Crystal  Symmetry  Case  Theory  Remark  Result
2-atom ruthenium cluster on the α-cristobalite SiO2(101) surface functionalized with 4.9 NH2 groups per nm²  -  lowest total energy among the structures sampled, no cluster-surface reaction  r²SCAN+rVV10  this method missed its lab check; may include a change of the surface itself; an atom lies within the surface; the surface is metastable, as it has a lower form  per-atom dissociation energy of the supported cluster into isolated adatoms 0.78 eV; adatom detachment energy (one atom, final state an isolated adatom) 1.55 eV
(3-aminopropyl)triethoxysilane adsorbed on Mo(110), with half a layer of O in threefold hollows (2×1)  -  coverage 0.55 per nm², intact  vdW-DF2  -  shortest interfacial N-Mo bond, adsorbate N to substrate Mo 2.37 Å
initially clean NiSi(010) (Pnma setting, b the shortest axis) after adsorption of 0.9 H/nm²  -  A = 1.13 nm² per surface cell  RPBE//r²SCAN+rVV10  the starting surface has a lower form  work function Φ 4.57 eV; change in surface work function compared with the surface before modification 0.02 eV
gaseous WCl5(NCO)⁺  -  doublet, cation of: pentachloro(isocyanato)tungsten  ωB97X-D3(BJ)  -  max. bond angle Cl-W-N 169 °
aqueous cleavage of the Sb-O bond of Sb(OH)2-OSb(OH)2 (a cluster model of the native oxide of a III-V compound of Sb) by HF  -  3 additional H2O treated explicitly, etchant at 1 mol dm⁻³, associative route as a second alternative to the lowest found  PBE0-D3(BJ)/SMD//B3LYP-D4  this method missed its lab check; rough, as a constrained structure stands in for a saddle  effective activation Gibbs energy at 25 °C (maximum rise above the lowest preceding minimum, reactants included) 42.2 kJ mol⁻¹
amorphous In-Ga-Zn oxide (In:Ga:Zn = 2:3:1)  -  Ga atom (bonded to 6 O; to 5 O without the defect; 3.72 Å from the defect) at an O vacancy holding one H (charge +1; as H on metal; the missing O was bonded to 1 In and 2 Ga; nearest metals Ga at 1.7 Å, In at 2.0 Å, Ga at 2.8 Å, Ga at 2.9 Å and Ga at 3.3 Å)  r²SCAN  such values missed their lab check; a learned potential made the glass  ⁷¹Ga quadrupole coupling constant (C_Q) -15.4 MHz; quadrupole asymmetry parameter η 0.07
fcc Au Σ9 (221)[1-10] symmetric tilt GB  -  -  r²SCAN  not checked against measurements  interfacial work of separation 1.64 J/m2
2H-MoS2  P6_3/mmc  interstitial hydrogen adjacent to a substitutional chlorine impurity at the sulfur site, 2H polytype, at the measured lattice, charge 0, Cs symmetry, local vibrational mode: the highest of 5, mainly a stretch of Mo-H  r²SCAN  -  harmonic vibrational frequency 2134 cm⁻¹; harmonic wavenumber with deuterium substituted for the hydrogen atom of the defect 1516 cm⁻¹
*CH2CCHC → *CHCCHC + *H over Co(0001)  -  -  rev-vdW-DF2  -  carbon-hydrogen distance in the activated complex (bond being broken) 1.39 Å; magnitude of the imaginary frequency at the transition state in the rigid-slab approximation 666 cm⁻¹; total net Bader charge of the adsorbed species in the TS geometry -1.14 e; ZPE(TS) − ZPE(reactant state) -0.16 eV
SiMe3(NMe2) adsorbed on 4H-SiC(0001), with one OH on each top Si atom  -  coverage 1.02 per nm², intact  ωB97M-V//r²SCAN+rVV10  not checked against measurements; an idealized termination  adsorption energy, defined as E(adsorbate/surface) − E(surface) − E(free adsorbate) -0.69 eV
amorphous In-Zn-O with In:Zn = 1:2  -  In atom (bonded to 6 O; 3.66 Å from the defect) at an O vacancy (charge +2; the missing O was bonded to 1 In and 3 Zn; nearest metals Zn at 2.0 Å, Zn at 2.2 Å, In at 2.4 Å, Zn at 2.7 Å and Zn at 3.3 Å)  r²SCAN  such values missed their lab check, which had only other elements; a learned potential made the glass; includes a lasting rearrangement of the glass  ¹¹⁵In C_Q 144 MHz; quadrupole asymmetry parameter η 0.45
Ru(C6H6)/RuSi(110) (CsCl-type, Ru/Si-terminated)  -  -  rev-vdW-DF2  this method missed its lab check  formation energy relative to Ru(s), CH4(g) and H2(g) 5.83 eV
gaseous TiCl2(NEt2)⁻  -  triplet, anion of: dichloro(diethylamido)titanium  r²SCAN-D4//ωB97X-D3(BJ)  the singlet is spin-contaminated, so the true gap may differ much  ΔE(triplet → singlet) excluding zero-point energy 0.24 eV
surface decomposition of AlHI2* to AlHI* + I* on the Al termination of θ-CuAl2(001)  -  -  r²SCAN+rVV10//rev-vdW-DF2  the same calculation in rev-vdW-DF2 missed its lab check  energy barrier for the surface reaction from the adsorbed initial state 0.29 eV; transition-state energy referenced to the vapour-phase reactant -1.88 eV
isolated neutral C–Hf diatomic system  -  for the lowest-energy unrestricted determinant found  scalar-relativistic CCSD(T)  less sure, as one determinant describes the pair poorly; unlike r2SCAN's  Nα − Nβ at R = 1.1 Å 0.00
bare W(110) versus amorphous Si3N4 with 4.3 NH2 and 4.3 NH per nm²  -  initial uptake of MoCl5 after the inhibitor benzaldehyde (100 Pa; a layer with a one-molecule gap in each cell wherever it stays), precursor pressure of 10 Pa  transition-state theory on rev-vdW-DF2//r²SCAN+rVV10 (no better than guessing on published processes)  this method missed its lab check on sticking probabilities; first steps on ideal surfaces, not a film's selectivity; one patch of a glass that a learned potential made; the slab has a lower form; this approach missed its lab check on selectivity; uptake on Si3N4 may be too high; uptake on W(110) may be too high  log10(R_W(110)/R_Si3N4) for uptake at 250 °C 0.0; log10(R_W(110)/R_Si3N4) for uptake at 400 °C 0.5
Si(100)-(2×1):Cl with one Cl on each dimer atom  -  etch step Cl2(g) → Cl (held as an anion, near the surface but with no covalent bond to it) + Cl (on the site's own Si and its neighbour Ge), with the surface's Si-Ge (the named bond) parted (the first reaction of Cl2 near the Si-Ge dimer bond of (*Ge)2(*GeCl)SiCl; Ge in place of three of the site's Si neighbours), A = 1.18 nm² per surface cell  transition-state theory on HSE06-D3(BJ)//r²SCAN+rVV10  r2SCAN+rVV10 missed its lab check on barriers; another bond may react more easily  lg(r/s⁻¹) per free surface site at 25 °C, starting from the gas at a pressure of 1 Torr -7.4; lg(r/s⁻¹) per free surface site at 250 °C, starting from the gas at a pressure of 1 Torr -3.2; lg(r/s⁻¹) per free surface site at 600 °C, starting from the gas at a pressure of 1 Torr -0.8; log10 of the rate constant (s⁻¹) from the adsorbed state at 25 °C -0.8; log10 of the rate constant (s⁻¹) from the adsorbed state at 250 °C 4.6
H2S adsorbate on NH2/NH-terminated β-Si3N4(0001) (6.0 NH2 nm⁻², 6.0 NH nm⁻²)  -  intact molecule, surface coverage 0.67 nm^-2  HSE06-D3//r²SCAN+rVV10  not checked against measurements  adsorption energy, defined as E(adsorbate/surface) − E(surface) − E(free adsorbate) -0.36 eV
dissociative (e,2e) reaction of gas-phase CrO2Cl(NH2) leading to neutral CrOCl(NH2) and the O⁺ ion  -  -  r²SCAN-D4//ωB97X-D3(BJ)  not checked against measurements; the double hybrid and the other functionals disagree  thermochemical threshold Eth(0 K) 18.86 eV
InP  F-43m  tensile axis ∥ [100], all other σij = 0  HSE06 on r²SCAN geometries  the same calculation in r2SCAN missed its lab check  ideal tensile strength (ITS) estimate at the critical strain from r2SCAN 22.1 GPa
decomposition of adsorbed Al(N(CH3)2)2(Me-amd) to adsorbed Al(N(CH3)2)2 and adsorbed Me-amd on the Al/Ni-terminated (110) surface of NiAl  -  Me-amd: N,N'-dimethylacetamidinate  r²SCAN+rVV10//rev-vdW-DF2  this method puts whole depositions too far uphill  reaction energy with each species adsorbed separately 0.10 eV
bare amorphous Al2O3  -  top Al atom (originally bonded to 3 O), 1.11 nm² cell  r²SCAN+rVV10  one patch of a glass that a learned potential made  Bader partial charge on the aluminum atom 2.54 e; minimum bond length of the Al atom to the surface 1.67 Å
RhSi  Pnma  missing rhodium atom  PBEsol + dilute-defect thermodynamics with r²SCAN vibrations  the same calculation in r2SCAN missed its lab check on diffusion in compounds  base-10 logarithm of the equilibrium number of defects per lattice site at 400 °C in the stoichiometric compound -16.0; log10 ceq (per lattice site) at 400 °C, Rh-rich by 0.2 at.% -25.1; log10 ceq (per lattice site) at 400 °C, Si-rich by 0.2 at.% -7.1
anatase TiO2  -  substitutional nitrogen impurity at the oxygen site adjacent to a substitutional nitrogen impurity at the oxygen site, minimum-energy configuration at every charge state  r²SCAN  the pair may not be bound; its two charges lie on unlike sites or axes; not checked against measurements  (-2/+2) CTL above the VBM 2.16 eV; pressure coefficient of ε(+2/-2) − EV -14 meV/GPa; shift per unit pressure of the (+2/-2) trap depth measured from the conduction band edge, EC − ET 11 meV/GPa
gaseous SnF4(NHMe2)  -  name: (dimethylamine)tetrafluorotin  r²SCAN-D4//ωB97X-D3(BJ)  not checked against measurements  ionisation energy (vertical) 11.24 eV; IE_ad (cation made up of loosely associated fragments) 9.06 eV; vertical electron affinity EA_v 0.31 eV; AEA 1.51 eV; vertical photodetachment energy of the anion 3.13 eV
gas-phase reaction YCp3(NCMe) → YCp3 + MeCN  -  NCMe: acetonitrile  ωB97M-V//PBE0-D3(BJ)  not checked against measurements  BDE at 298 K 63.1 kJ mol⁻¹; Gibbs free energy change of the reaction at 298 K and 1 bar 22 kJ mol⁻¹; Gibbs free energy change of the reaction at 500 K and 1 bar -9 kJ mol⁻¹; Gibbs free energy change of the reaction at 700 K and 1 bar -38 kJ mol⁻¹
GaAs  F-43m  in tension along [100], other stresses relaxed  r²SCAN  -  lateral strain in the [010] direction at 1% elongation -0.3 %; lateral strain in the [010] direction at 2.5% elongation -0.7 %; lateral strain in the [010] direction at 5% elongation -1.4 %; lateral strain in the [010] direction at 7.5% elongation -1.9 %; lateral strain in the [010] direction at 10% elongation -2.4 %; lateral strain in the [010] direction at 12.5% elongation -2.8 %
gas-phase dissociation iPrCp → C8H10 (SMILES CC(C)C1=CC=C[C]1) + H  -  parent molecule: isopropylcyclopentadienyl radical  ωB97M-V//ωB97X-D3(BJ)  not checked against measurements  bond dissociation energy (BDE) at 0 K 4.88 eV
N on O's site in amorphous In-Ga-Zn oxide (In:Ga:Zn = 2:1:2)  -  at an O site originally bonded to Zn at 1.96 Å, In at 2.10 Å, In at 2.18 Å, In at 2.33 Å  r²SCAN  a learned potential made the glass; not checked against measurements, and a related check on crystals missed; one site in one model; may include the glass's own relaxation; includes a lasting rearrangement of the glass  (-1/+1) CTL above the VBM 1.15 eV
Al  Fm-3m  interstitial P  RPBE  not checked against measurements; a host atom left its site as it relaxed; may not be converged with the cell's size  relative formation energy of P (most stable site = 0) 1.19 eV
amorphous InGaZnO4 (a-InGaZnO4)  -  O atom (bonded to 3 Ga at 1.87 to 1.93 Å), quenched, defect-free, sample ID 3  r²SCAN  such values missed their lab check; a learned potential made the glass  nuclear quadrupole coupling constant C_Q of ¹⁷O 5.22 MHz; quadrupole asymmetry parameter η 0.27
AlN in the sodium chloride structure with Ca occupying 4.17% of the cation positions and O occupying 4.17% of the anion positions  -  unstressed, disorder represented by a single Al46Ca2N46O2 quasirandom cell  r²SCAN+rVV10  -  crystal volume per cation-sublattice site 16.89 Å3